First-principles data

r2SCAN meta-GGA predicts that PbVS3 (space group Cmc21) (on the lattice of BaVS3) has a magnetization M of 0.20 Bohr magnetons per atom.
PBEsol+DMFT predicts that diiron silicide (space group P-62m) has a max. long-lived d moment (PM state) of 1.451 μ_B, a maximum short-time (τ = 0) d-shell moment of 2.119 μ_B and a m*/m_band of 2.899.
r2SCAN meta-GGA gives N2TlV (space group Fd-3m) a volume per atom of 17.4 Å³/atom.
r2SCAN meta-GGA gives TiMn5Ge2 (space group P-4m2) (at 12 GPa) (remark: doubtful) a cell length a of 4.597 Å, a c-axis length of 4.473 Å, a density of 8.220 g/cm3, a mean NN distance of 2.316 Å and a mean first-shell distance at the Mn site of 2.630 Å.
r2SCAN meta-GGA predicts that Mg2MnCdSeTe3 (space group Pm) (remark: not the ground state) has a volume per atom of 31.8 Å³/atom.
r²SCAN+D3(BJ) gives PtS4Ti (space group P-3m1) a computed VBM–CBM gap of 0.26 eV.
DFT (PBEsol) predicts that C4Nb2TiW (space group R3m) has a mean density of states in a window of roughly ±0.2 eV centred on E_F of 0.345 states/eV per atom, a G_Hill of 215.8 GPa, a Young's modulus (Voigt–Reuss–Hill average) of 529.5 GPa, a second-order elastic constant C11 of 602.2 GPa, a second-order elastic constant C12 of 162.5 GPa and a second-order elastic constant C13 of 205.1 GPa.
HSE06 hybrid DFT gives GaNi6Zr (space group P4/mmm) a computed VBM–CBM gap of 0.00 eV.
r2SCAN meta-GGA gives KTlBiH (space group P3m1) a volume per atom of 30.0 Å³/atom.
SOGGA predicts that C2H7N3S2 (space group P-1) (at 3 GPa) (remark: doubtful: the cell may not be fully relaxed) has a conduction-band effective mass of 1.49 m_e.
BLYP predicts that AlPd2Sn (space group P2_1/c) (-2.4% strain along [001], no Poisson relaxation) has a computed VBM–CBM gap of 0.00 eV.
AM05 predicts that Co3CrSc2 (space group R-3m) has a computed VBM–CBM gap of 0.00 eV.